Ga3PAsSb(11-20) (P3m1), d_slab = 8.2 Å / PBEsol / electron affinity (EA) 3.83 eV
TiNbCu2(001) (P2/m), d_slab = 8.8 Å / PW91 / workfunction 4.46 eV
Cs5RbO6 (Imm2) / PBE+D3(BJ) / formation energy from the elements -1.10 eV/atom
RbInTe2, (101) surface slab, about 8 Å thick, with cesium in place of the outermost rubidium / HSEsol / computed band-gap energy 2.04 eV